[r2SCAN ΔSCF on r2SCAN+rVV10 geometries] bare RuAl(110), surface Al atom (bonded to 6 Ru and 3 Al, and to F of the adsorbate; 0.1 Å above the adsorbate-free surface's top heavy atom) beside intact adsorbed TaF5, coverage 1.00 per nm² (remark: its lab check passed, but had no case like this): Al 2p3/2 chemical shift referenced to the substrate's own Al 2p3/2 line = 0.76 eV, Al 2p3/2 CLS in the initial-state approximation, relative to the substrate peak = 0.77 eV, ΔBE_final(Al 2p3/2) vs. substrate peak = -0.01 eV
[r2SCAN ΔSCF on r2SCAN+rVV10 geometries] amorphous Al2O3 with 7.2 OH per nm², surface Al atom (bonded to 4 O, and to Cl of the adsorbate; 1.5 Å below the adsorbate-free surface's top heavy atom) beside reacted HCl (split into Cl (on Al) and H (on O)), coverage 0.90 per nm² (remark: its lab check passed, but had no case like this; one small patch, and a learned potential made the glass; the surface is metastable, as it has a lower form; other products may be lower): Al 2p3/2 chemical shift referenced to the substrate's own Al 2p3/2 line = 0.74 eV, Al 2p3/2 CLS in the initial-state approximation, relative to the substrate peak = 0.57 eV, ΔBE_final(Al 2p3/2) vs. substrate peak = 0.17 eV
[HSE06 ΔSCF on r2SCAN+rVV10 geometries] AlN(10-10) (clean surface), surface Al atom (bonded to 3 N, and to Cl of the adsorbate; level with the adsorbate-free surface's top heavy atom; Al-N 1.85 to 1.91 Å, Al-adsorbate Cl 2.34 Å; one of 2 alike) beside reacted AlCl3 (split into AlCl2 (on Al and N) and Cl (on Al)), adsorbate coverage of 1.08 per nm² (remark: its lab check passed, but had no case like this; other products may be lower): Al 2p3/2 chemical shift referenced to the substrate's own Al 2p3/2 line = 1.28 eV
[r2SCAN ΔSCF on r2SCAN+rVV10 geometries] dried amorphous SiO2 surface with strained, exposed Si and a free OH density of 1.4 nm⁻², Al atom (bonded to 3 Cl, and to O of the surface) of intact adsorbed AlCl3, adsorbate coverage of 0.69 per nm² (remark: not checked against measurements; one small patch, and a learned potential made the glass; the surface is metastable, as it has a lower form; at best metastable, as a reacted form is lower): Al 2p3/2 XPS peak shift in binding energy, referenced to Al with 3 bonded Cl neighbours in AlCl3 vapour = -1.79 eV, Al 2p3/2 BE shift, initial-state part (reference: Al bonded to 3 Cl in gas-phase AlCl3) = -1.02 eV, Al 2p3/2 BE shift due to final-state effects, referenced to Al with 3 bonded Cl neighbors in AlCl3 vapor = -0.77 eV
[RPBE ΔSCF on r2SCAN+rVV10 geometries] gaseous (ethyldimethylamine)trihydridoaluminium (AlH3(NEtMe2)), Al atom (bonded to 3 H and N), isolated-molecule calculation (remark: its lab check passed, but lacked some of these elements): Al 2p3/2 XPS peak shift in binding energy, referenced to Al with 3 bonded Cl neighbours in AlCl3 vapour = -4.01 eV
[PBEsol ΔSCF on r2SCAN+rVV10 geometries] NiAl(110) (clean surface), surface Al atom (bonded to 6 Ni and 4 Al, and to F of the adsorbate; 0.1 Å above the adsorbate-free surface's top heavy atom) beside intact adsorbed TiF4, adsorbate coverage of 1.08 per nm² (remark: its lab check passed, but had no case like this): Al 2p3/2 chemical shift referenced to the substrate's own Al 2p3/2 line = 0.54 eV
[PBEsol ΔSCF on r2SCAN+rVV10 geometries] 2×1-reconstructed Si(100) slab with both atoms of every dimer singly F-terminated, Al atom (in C5H13AlO; bonded to 2 C and O, and to F of the surface) of reacted AlMe2(OiPr) (turned into C5H13AlFO (with F from the slab, on Si)), adsorbate coverage of 0.85 per nm² (remark: not checked against measurements; other products may be lower): relative Al 2p3/2 binding energy (zero at Al bonded to O and 2 C in gas-phase Me2AlOiPr) = -0.34 eV
[RPBE ΔSCF on r2SCAN+rVV10 geometries] p(2×2)-O/Ir(111) (0.25 ML, fcc hollow), Al atom (bonded to 3 C, and to O of the surface) of intact adsorbed AlEt3, adsorbate coverage of 0.98 per nm² (remark: not checked against measurements; at best metastable, as a reacted form is lower): core-level Al 2p3/2 binding-energy shift (relative to Al bonded to 3 C in gaseous AlEt3, after adding the adsorbate-free surface's work function) = -1.75 eV
[PBEsol ΔSCF on r2SCAN+rVV10 geometries] bare (0001)-oriented ruthenium surface, Al atom (bonded to 3 C, and to 3 Ru of the surface) of intact adsorbed AlMe3, adsorbate coverage of 0.99 per nm² (remark: not checked against measurements; at best metastable, as a reacted form is lower): core-level Al 2p3/2 binding-energy shift (relative to Al bonded to 3 C in gaseous AlMe3, after adding the adsorbate-free surface's work function) = -1.59 eV